Within hybrid DFT (HSE06), a vacancy–O defect pair (v_Ga–O_P) in gallium monophosphide (charge -1, spin 1/2, about C1 symmetry, nucleus: P with 3 Ga at 2.32 to 2.36 Å, 3.44 Å from the atom with the most spin) (remark: the isotropic part lacks core polarization) is found to have a principal ³¹P hyperfine value (smallest in size) of 357 MHz, a principal ³¹P hyperfine value (middle in size) of 361 MHz and a principal ³¹P hyperfine value (largest in size) of 631 MHz. A P–Ga defect pair (P_Si–Ga_Si) in α-quartz silicon(IV) oxide (space group P3221, no. 154) (charge +1, spin 1/2, about C1 symmetry, nucleus: P with 4 O at 1.50 to 1.54 Å, part of the defect, 4.32 Å from the atom with the most spin) was studied in hybrid DFT (HSE06) (remark: HSE06, which gave the structure, may spread the hole too far; the isotropic part lacks core polarization), where its principal ³¹P hyperfine value (smallest in size) equals -1.10 MHz, its principal ³¹P hyperfine value (middle in size) equals -1.89 MHz and its principal ³¹P hyperfine value (largest in size) equals -1.94 MHz. Within hybrid DFT (HSE06), an Y–P defect pair (Y_Zr–P_Si) in zircon (ZrSiO4) (charge +1, spin 1/2, about Cs symmetry, nucleus: P with 4 O at 1.53 to 1.54 Å, part of the defect, 5.29 Å from the atom with the most spin) (remark: the isotropic part lacks core polarization) is found to have a principal ³¹P hyperfine value (smallest in size) of -0.23 MHz, a principal ³¹P hyperfine value (middle in size) of -0.24 MHz and a principal ³¹P hyperfine value (largest in size) of 0.25 MHz. P on Ge's site next to a vacancy of Ge in diamond-cubic Ge (space group Fd-3m) (at the measured lattice, charge 0, spin 1/2, about Cs symmetry, nucleus: P with 3 Ge at 2.38 Å, part of the defect, 3.75 Å from the atom with the most spin) was studied in hybrid DFT (HSE06) (remark: probably depends on the cell's size; sensitive to the k-mesh; rough, as it's sensitive to the k-mesh; the isotropic part lacks core polarization), where its principal ³¹P hyperfine value (smallest in size) equals 1.27 MHz, its principal ³¹P hyperfine value (middle in size) equals 1.48 MHz and its principal ³¹P hyperfine value (largest in size) equals 2.56 MHz. Within hybrid DFT (HSE06), Si replacing P (Si_P) in indium monophosphide (charge 0, spin 1/2, about Cs symmetry, nucleus: P with 4 In at 2.55 to 2.57 Å, 4.16 Å from the atom with the most spin) (remark: sensitive to the k-mesh; the isotropic part lacks core polarization) is found to have a principal ³¹P hyperfine value (smallest in size) of -1.32 MHz, a principal ³¹P hyperfine value (middle in size) of -1.43 MHz and a principal ³¹P hyperfine value (largest in size) of 30.7 MHz.